Calculated properties

formula  case  theory  remark  log10 of the lowest-barrier hop's rate per second (charge 0, H moves among the metals, at 100 °C)  log10 of the lowest-barrier hop's rate per second (charge 0, H moves among the metals, at 250 °C)  log10 of the lowest-barrier hop's rate per second (charge 0, H moves among the metals, at 400 °C)
V_O-2H complex in a-InGaZnO<sub>4</sub>  averaged across sites  HISS + transition-state theory with r²SCAN prefactors  a learned potential made the glass; not checked against measurements  2.1  5.2  7.0